- reaction MoHCp(CO)3* → MoH(CO)3* + (Cp)* on Mo(110) precovered with 9.1 NH per nm², 1.75 nm² cell: RPBE//rev-vdW-DF2 (remark: the layer has a lower arrangement that the search missed; the barrier may be far too high, as the path may not begin at the reactant's lowest pose; only an estimate, as no saddle converged; the clean surface's value is doubtful) TS energy shift, covered minus clean surface, gas-referenced 2.02 eV
- reaction Ru(Me-amd)2(CO)2* → Ru(Me-amd)(CO)2* + Me-amd* on Ru(0001) precovered with 13.2 Al per nm², 1.59 nm² cell, Me-amd: N,N'-dimethylacetamidinate: r²SCAN+rVV10//rev-vdW-DF2 (remark: the same calculation in rev-vdW-DF2 missed its lab check on clean surfaces' barriers; the surface itself rearranges; the search may have missed a lower arrangement of the layer; the clean surface was searched harder than the layer; DFT didn't follow the whole path; it binds differently on the clean surface) TS energy shift, covered minus clean surface, gas-referenced 3.09 eV
- the reaction Rh(CH2CHCHCH2)(Cp)* + O* → Rh(CH2CHCCH2)(Cp)* + OH* on Rh(211) precovered with 7.9 O per nm², 1.78 nm² cell: RPBE//rev-vdW-DF2 (remark: the barrier may be too high, as the path starts above the reactants' lowest state; the layer rearranges into a higher form than its reference, and a lower one may exist; the clean surface's cell may differ in width; it binds differently on the clean surface) TS energy shift, covered minus clean surface, gas-referenced 3.55 eV
- cleavage of SiH$_{2}$I$_{2}$* into SiHI$_{2}$* + H* on a CoSi$_{2}$(111) slab terminated by Si and pre-covered by 3.6 CO per nm², 1.12 nm² cell: rev-vdW-DF2 (remark: this method missed its lab check on clean surfaces' barriers; the clean surface's value is doubtful) TS energy shift, covered minus clean surface, gas-referenced 0.28 eV
- surface reaction CH$_{3}$OH(ads) → CH$_{2}$OH(ads) + H(ads) on Ir(211) precovered with 1.6 ethylcyclopentadienyl groups per nm², 1.82 nm² cell: optB88-vdW//rev-vdW-DF2 (remark: the same calculation in rev-vdW-DF2 missed its lab check on clean surfaces' barriers; the barrier may be too high, as the path starts above the reactants' lowest state; the clean surface's cell may differ in width) TS energy shift, covered minus clean surface, gas-referenced 0.13 eV